Computed values

Within ωB97M-V/SMD//B3LYP-D4, the reaction of Si(OH)$_3$-OPO(OH)$_2$ (phosphosilicate glass model cluster) with liquid water to break the Si–O bond (3 further explicit waters, in pure water, associative path) (remark: this method missed its lab check) is found to have a gas-phase electronic part of the Gibbs energy barrier at 25 °C of 58.2 kJ/mol, a continuum solvation part of the Gibbs energy barrier at 25 °C of -10.4 kJ/mol, a zero-point part of the Gibbs energy barrier at 25 °C of -3.5 kJ/mol, a thermal enthalpy part of the Gibbs energy barrier at 25 °C of -2.8 kJ/mol and an entropic (-TΔS) part of the Gibbs energy barrier at 25 °C of 5.2 kJ/mol.